DFT results

Compound, Theory, Length of the first reactant's niobium–iodine bond undergoing reaction [Å], Mayer bond order of the reacting Nb-I bond in the first reactant, net charge on the Nb atom in reactant 1 by Hirshfeld partitioning [e], "Al–C bond length (reacting bond, second reactant) [Å]", BO_Mayer(Al–C) of the reacting bond in reactant 2, Hirshfeld charge on Al in the second reactant [e]
the gas-phase ligand exchange NbI5 + Al(C2H5)3 → Nb(C2H5)I4 + Al(C2H5)2I, ωB97X-D3(BJ), 2.60, 1.27, 0.46, 1.96, 1.03, 0.57